Compound, Functional, Remark, Result
cyclo[C(CHCH)CHCHCHCHCH]* → cyclo[C(CHC)CHCHCHCHCH]* + H* on Ru(0001), harmonic transition-state theory on RPBE//rev-vdW-DF2, -, "log10(kf/s⁻¹) at 200 °C 10.1; log10(kf/s⁻¹) at 300 °C 10.6; log10(kf/s⁻¹) at 400 °C 11.0; log10(k_rev/s⁻¹) at 300 °C, per site at unit coverages 7.9"
MoO2F2* dissociation to MoO2F* + F* at the (110) surface of molybdenum, harmonic transition-state theory on rev-vdW-DF2, this method missed its lab check on barriers; the saddle has no imaginary mode on a rigid slab; it probably has a faster way to split, "log10(kf/s⁻¹) at 200 °C 8.3; log10(kf/s⁻¹) at 300 °C 9.2; log10(kf/s⁻¹) at 400 °C 9.7; log10(k_rev/s⁻¹) at 300 °C, per site at unit coverages 6.1; log10 of the reactive uptake coefficient per gas-surface collision at T = 300 °C 0.0"